zirconium titanium indium boride ZrTi2InB [P4/mmm]; AM05; atomic volume 17.1 A^3/atom
SrGeF [R-3m]; PET-MAD-S 1.6 (machine-learned potential) (remark: without LO-TO splitting); highest-frequency Γ mode without LO–TO splitting 285 cm^-1
Ba2GeTe5 [Cm]; DFT-PBEsol; unit-cell parameter a 8.763 Å; cell parameter along the b axis 11.21 Å; lattice parameter c 7.284 Å; D_calc 5.717 g/cm3; mean NN distance 2.901 Å; angle between the a and c axes of the conventional cell 126.9 deg [measured: Ba2GeTe5 (orthorhombic): density = 5.863 g/cm³ (single crystal, X-ray density)]
Mg-Ti-Cu-Pt compound MgTiCuPt [F-43m]; OFR2; atomic volume 14.8 A^3/atom
MoRh2 [Cmcm], on the lattice of MoPd2; HISS; average DOS within approximately ±0.2 eV of the Fermi level 0.617 states/eV per atom
strontium bismuth oxide Sr4Bi2O [I4mm]; SevenNet-l3i5 (machine-learned potential); formation energy per atom -1.48 eV/atom
La4S2TeSeH4 [C2/m], +0.75% biaxial strain parallel to (010); DFT-r2SCAN; calculated minimum direct energy gap 2.387 eV
La3YS8 [P1]; LDA (VWN); calculated minimum direct energy gap 1.869 eV
Hf2NbC2N [I4mm], on the lattice of Hf2ZrC2N; DFT-r2SCAN; ρλ along the c-axis 18.77 10⁻¹⁶ Ω m²
PbHg3S2Te2 [R3m]; vdW-DF2; formation energy per atom -0.05 eV/atom
strontium silver iridium germanide SrAgIrGe2 [I-4m2]; DFT-r2SCAN; average DOS within approximately ±0.2 eV of the Fermi level 0.498 states/eV per atom; Drude ħω_p (rms average over x, y and z) 4.768 eV; intraband plasma energy for polarisation parallel to the basal plane 4.772 eV; intraband plasma frequency ωp (E ∥ c) 4.761 eV; mean ρ0 × λ over crystal directions 14.19 10⁻¹⁶ Ω m²; in-plane ρλ product 13.65 10⁻¹⁶ Ω m²
SrCaSn2Te2S2 [P2/m]; vdW-DF2; formation energy per atom -1.15 eV/atom
strontium palladium platinum arsenide Sr4PdPt3As4 [C2]; DFT-r2SCAN; formation energy per atom -1.15 eV/atom
HfTiS3Se [Cm]; rVV10 (remark: doubtful: it relaxed to a cell whose proportions differ from the given one's by over 8%); formation energy per atom -1.47 eV/atom
Mg2Ge2P3Bi [C2]; r²SCAN+SOC; formation energy per atom -0.25 eV/atom
barium lead telluride BaPbTe2 [R-3m]; MS1 (remark: doubtful); hole eff. mass (directional harmonic avg.) 0.416 mₑ
Ti4Si3GeSe4 [I-42m]; DFT-HSE06; calculated energy gap 0.00 eV
Cu2SiS3 [Cmc21], +2% uniaxial strain along [100]; DFT-PBEsol; static dielectric constant 10.8
Ga2AlP2As [I-4m2]; MN15-L; me* 0.34 mₑ
Fe-Ni compound Fe4Ni5 [I4/mmm]; r²SCAN+SOC; net magnetic moment μ 1.70 Bohr magnetons per atom
ordered TiS0.5Se1.5 [Pm], uniaxially strained by -1.5% along [100]; rVV10; maximum first-shell bond length around selenium 2.603 Å; mean lateral strain ε_lat 0.202 %
MgK2ZnF6 [Fm-3m]; optB86b-vdW (remark: doubtful: it includes the strain energy of another functional's geometry); formation energy per atom -3.09 eV/atom
TiSi3C4 [R3m]; PET-OMAD-S (machine-learned potential); formation energy per atom -0.17 eV/atom
ZnAlBS4 [I-4]; DFT-r2SCAN (remark: without LO-TO splitting); highest-frequency Γ mode without LO–TO splitting 649 cm^-1
TaMo2Si6 [C222]; HISS; average DOS within approximately ±0.2 eV of the Fermi level 0.221 states/eV per atom
Rb2CsKAg4S4 [C2/m], +1% biaxial strain parallel to (100); DFT-HSE06 (remark: without LO-TO splitting); highest-frequency Γ mode without LO–TO splitting 257 cm^-1
MoPtGe [P21/m]; DFT-PBEsol (remark: without LO-TO splitting); highest-frequency Γ mode without LO–TO splitting 256 cm^-1
RbAg3Te2 [P-3m1], +1.6% biaxial strain in the (0001) plane, other dimensions held; r²SCAN+D4 (remark: without LO-TO splitting); highest-frequency Γ mode without LO–TO splitting 222 cm^-1
SbSeBr (antimony selenobromide) [R3m]; RPA@r²SCAN (remark: doubtful: it includes the strain energy of another functional's geometry); formation energy per atom -0.46 eV/atom
KC2O2 [C2/m], lattice fixed to that of RbC2O2; DFT-HSE06; calculated energy gap 4.27 eV
Ca4P2HI [R-3m]; r²SCAN+SOC; formation energy per atom -1.33 eV/atom
magnesium zinc cadmium telluride Mg2ZnCdTe4 [Pm]; DFT-r2SCAN; unit-cell parameter a 7.419 Å; cell parameter along the b axis 4.511 Å; lattice parameter c 7.844 Å; D_calc 4.660 g/cm3; mean NN distance 2.731 Å; angle between the a and c axes of the conventional cell 90.08 deg